Calculated properties

PBEsol run on Pca2₁ Hf₀.₅Zr₀.₅O₂ with 3.12% Ba on cation sites, compensated by vacancies on 1.56% of O sites, (001)-oriented film at +1% epitaxial strain, biaxial, one Zr₁₆Hf₁₅BaO₆₃ special quasirandom structure, uniform switching through the Pbcm phase, oxygen ions passing through the cation planes (remark: the same calculation in r2SCAN+rVV10 missed its lab check; real films switch at far lower fields) finished: homogeneous-switching coercive field from the path's steepest slope, forward = 16.5 MV/cm, intrinsic coercive field from the maximum slope of the switching path, backward = 16.4 MV/cm
r²SCAN with a full core hole run on amorphous phase of InGaZnO₄ (3 K/ps quench), O atom (neighbours Ga at 1.83 Å (which has 4 O), Zn at 1.97 Å (5 O), In at 2.15 Å (5 O)), pristine structure from quench run 6, 1 eV line broadening, absolute energy scale set by the measured peak of ZnO (remark: not checked against measurements; a learned potential made the glass) finished: oxygen K-edge photoabsorption cross section at peak 1 of 2 = 1.13 Mb, X-ray absorption cross-section σ at the 2nd of 2 O K-edge peaks = 0.40 Mb
RPBE run on zirconium boride (ZrB₂) (P6/mmm), AlB₂ structure, under uniaxial tensile stress along [2-1-10] (remark: past the first instability in r2SCAN) finished: true tensile stress at 27.5% strain = 55.9 GPa, true tensile stress at 30% strain = 55.4 GPa, true tensile stress at 32.5% strain = 54.1 GPa
r²SCAN+rVV10 run on intact Si–O bond close to the interface of SiO₂ on Si₀.₅Ge₀.₅(001) strained to the Si lattice, 0.6 Å into the Si0.5Ge0.5 from interface 1, total charge 0, reaction: Si-O + NH3 → Si-NH2 + H-O (remark: one path at one site in one model; the bonds that change differ from those named; more than one step, with one saddle converged; not checked against measurements) finished: TS energy referenced to the separated reactants, neutral site and gas-phase NH₃ = 1.80 eV
BEEF-vdW on rev-vdW-DF2 geometries run on bare Ta(110), ordered monolayer of the carboxylic acid C12H24O3 (R-COOH → RCOO* + ½ H2, R = 11-hydroxyundecyl), 3.72 molecules per nm², 2 per cell (remark: not checked against measurements; a carboxylate has bent over, and binds through its carbon too) finished: average reaction energy per adsorbate (uncoated surface and gas as reference, negative = favourable) = -3.70 eV
r²SCAN on HSE06 geometries run on bixbyite indium sesquioxide, Zn_In–F_O complex, q = +1, S = 1/2, 6-fold coordinated In site with a mean O–In distance of 2.19 Å, approximate C1 symmetry finished: total fluorine spin population = 0.00 electrons, total indium spin population = -0.02 electrons, total oxygen spin population = 0.98 electrons, total zinc spin population = 0.05 electrons
LDA run on Gd,F-codoped polar orthorhombic Hf₀.₅Zr₀.₅O₂ (Pca2₁) with Gd on 12.5% of cation sites and F on 6.25% of anion sites, σ = 0, single SQS configuration, Hf₁₄Zr₁₄Gd₄O₆₀F₄ (remark: not checked against measurements; 4f levels left out) finished: theoretical energy gap (counting any defect levels) = 4.03 eV
binary-encounter-Bethe (BEB) theory on G0W0 levels//ωB97X-D3(BJ) run on gaseous NbMe5, name: pentamethylniobium (remark: not checked against measurements) finished: total cross section for ionization by electron impact at 70 eV = 23.3 Å², total cross section for ionization by electron impact at 100 eV = 22.3 Å², total cross section for ionization by electron impact at 200 eV = 17.2 Å², total cross section for ionization by electron impact at 500 eV = 9.93 Å², total cross section for ionization by electron impact at 1000 eV = 5.97 Å²
ωB97M-V//ωB97X-D3(BJ) run on gas-phase reaction In(CH₃)₂Cl + HCl → In(CH₃)Cl₂ + CH₄ finished: reaction enthalpy ΔHr (298 K) = -129.6 kJ mol⁻¹, ΔG of reaction at 100 °C and 1 bar = -125.8 kJ mol⁻¹, ΔG of reaction at 200 °C and 1 bar = -124.8 kJ mol⁻¹, ΔG of reaction at 300 °C and 1 bar = -123.6 kJ mol⁻¹, ΔG of reaction at 400 °C and 1 bar = -122.2 kJ mol⁻¹
optB88-vdW//rev-vdW-DF2 run on H atom transfer from adsorbed CH₃CH₂CH to the Si-terminated Mo₅Si₃(110) surface, leaving CH₃CH₂C* (remark: the same calculation in rev-vdW-DF2 missed its lab check) finished: energy barrier for the surface reaction from the adsorbed initial state = 0.58 eV
r²SCAN+rVV10 run on F/Si(110) at a coverage of one F on every top-layer Si atom, etch step H(g) → H (on the site's own Si), with the surface's Si-Si parted (the first reaction of H• near the Si-Si back bond of (*Si)(*SiF)SiF2; once the site has reacted with 1 F2), 1.25 nm² surface cell finished: final-state length of the newly formed Si–H bond = 1.47 angstrom
RPBE run on Be diffusion along the Σ5 (310)[001] symmetric tilt grain boundary in fcc Rh (remark: the same calculation in r2SCAN missed its lab check) finished: sum of migration energy along [001] and any defect formation energy = 1.41 eV, sum of migration energy along [1-30] and any defect formation energy = 1.49 eV, activation energy in the easiest direction minus the bulk value = -1.37 eV, activation energy of the triple product sδD_gb minus that of bulk diffusion (easiest direction) = -2.25 eV
HSE06 run on 4H-SiC (P63mc), Sc on Si's site next to a vacancy of C, 4H polytype, charge 0, spin 1/2, on the hexagonal site of C and the quasi-cubic site of Si, about Cs symmetry, nucleus: Sc with 4 C at 2.13 to 2.91 Å, part of the defect, 2.84 Å from the atom with the most spin (remark: transition-metal guests' couplings missed their lab check) finished: a_iso(⁴⁵Sc) = 7.55 MHz, (A∥ − a_iso)/2 for the ⁴⁵Sc nucleus = 13.2 MHz
transition-state theory on PBEsol with r²SCAN+rVV10's prefactor run on isolated W adatom on Cu(100) with 25% Zn in the top layer (remark: not checked against measurements; the adatom is metastable, as it's lower once it enters or rearranges the surface; functionals disagree on its spin; the added element's arrangement is assumed; the prefactor is assumed, and may be tenfold off) finished: rate per path of the adatom exchange mechanism with a surface-layer atom at 25 °C = 370000 s⁻¹, rate per path of the adatom exchange mechanism with a surface-layer atom at 100 °C = 8.7e+06 s⁻¹, rate per path of the adatom exchange mechanism with a surface-layer atom at 250 °C = 3.2e+08 s⁻¹, rate per path of the adatom exchange mechanism with a surface-layer atom at 400 °C = 2.3e+09 s⁻¹
optB86b-vdW on r²SCAN geometries run on NbB2 (P6/mmm), La migration by the vacancy mechanism, on Nb's site, paired with a vacancy of Nb (remark: the same calculation in r2SCAN missed its lab check) finished: activation energy for diffusion with a frozen-in vacancy concentration = 5.65 eV
r2SCAN run on tantalum monocarbide (TaC) (Fm-3m), vacancy-mediated Sn diffusion, Ta-site substitutional–vacancy pair, vacancy also on the Ta site (remark: not checked against measurements) finished: solute–vacancy binding enthalpy at 0 K (positive when the pair is bound) = 0.11 eV
HSE06 on r²SCAN+rVV10 geometries run on Lu-substituted m-phase ZrO₂ (P21/c) with a Lu cation fraction of 6.25% and a compensating O-vacancy fraction of 1.56%, epitaxially strained to the (001) plane of the polar phase at +2% biaxial strain, in its own lowest-energy orientation, single Zr₃₀Lu₂O₆₃ SQS (remark: not checked against measurements) finished: energy relative to the polar o-phase (Pca2_1) film = -91.7 meV per formula unit
r²SCAN ΔSCF on r²SCAN+rVV10 geometries run on adsorbate-free W (110) facet, Cl atom (in ClTi; bonded to Ti, and to W of the surface) of the adsorbed product of the step TiCl2* → TiCl* + Cl* (earlier: TiCl4 dissociates at its bond to Cl, then the fragment gives Cl to the face), adsorbed at a surface density of 0.88 × 10¹⁴ per cm² (remark: not checked against measurements; the product may have lower forms) finished: Cl 2p3/2 binding energy shift relative to Cl bonded to Ti in gas-phase TiCl₄ (work function of the adsorbate-free surface added) = -2.13 eV, Cl 2p3/2 BE shift, initial-state part (adsorbate-free surface WF added, reference: Cl bonded to Ti in gas-phase TiCl₄) = 0.20 eV, Cl 2p3/2 BE shift due to final-state effects, referenced to Cl bound to Ti in TiCl₄ vapor (WF of the adsorbate-free surface added to the BE) = -2.33 eV
RPBE run on single B adatom on bare CoSi2(111), ending in a Si-Co-Si trilayer (remark: not checked against measurements; it lies within the top layers, so is no ordinary adatom) finished: atomic adsorption energy with respect to the isolated atom (negative means binding) = -5.626 eV
harmonic transition-state theory on optB88-vdW//rev-vdW-DF2 run on reaction Ni(iPr-dad)2* → Ni(iPr-dad)* + iPr-dad* on Ni/Si-terminated NiSi(111) precovered with 0.6 iPr-dad per nm², 1.54 nm² cell, iPr-dad: 1,4-diisopropyl-1,4-diazabutadiene (remark: the same calculation in rev-vdW-DF2 missed its lab check on clean surfaces' barriers; the layer rearranges into a higher form than its reference, and a lower one may exist; any barrier to entering the layer is left out; DFT didn't follow the whole path; may be too fast, as any rise to the separated fragments isn't counted) finished: log10(sr) at 300 °C, with sr the reactive sticking coefficient without blocking by the layer = -0.3
PBEsol on r²SCAN geometries run on iridium monosilicide (IrSi) (Pnma), vacancy-mediated Re diffusion, Ir-site species + V_Ir pair, cell setting with b < a < c (remark: the same calculation in r2SCAN missed its lab check) finished: activation energy for diffusion with a frozen-in vacancy concentration = 3.01 eV
r²SCAN ΔSCF on HSE06 geometries run on amorphous InGa₃Zn₂O₈ capped with amorphous HfO₂, added F atom (bonded to 3 Hf at 2.20 to 2.31 Å; 2.1 Å into the amorphous HfO2 from the interface) at an O vacancy with added 2 F (charge +2; 1.5 Å into the amorphous HfO2 from the interface) in a stack (remark: atoms' shifts narrowly missed their lab check; one small model of the interface; includes a wider rearrangement of the stack) finished: core-level F 1s binding energy (on a scale that puts the mean O 1s line of the amorphous HfO2 at 531 eV, calibrated to one measured line of each element) = 686.77 eV
RPBE on rescaled PBEsol geometries run on cobalt metal (Co) (P6₃/mmc), free-standing (0001) nanofilm (thickness 0.79 nm), slab of 4 atomic layers, ordered H adlayer (9.6 atoms/nm²) on the top surface, 300 K, transport along [1-100] (remark: not checked against measurements; for the clean film: a lower magnetic state may have been missed) finished: ballistic conductance normalized to the clean-film value in the same crystallographic direction = 1.02
r²SCAN on HSE06 geometries run on aluminium nitride (AlN), C_N–Be_Al complex, charge +1, spin 1/2, about Cs symmetry, nucleus: Al with 3 N at 1.85 to 1.91 Å and 1 C at 2.23 Å, 2.23 Å from the atom with the most spin, mean of 2 alike (remark: this charge is never the stable one) finished: ²⁷Al CQ = 11.8 MHz, integrated spin magnetization in the atom's Voronoi volume = 0.060 electrons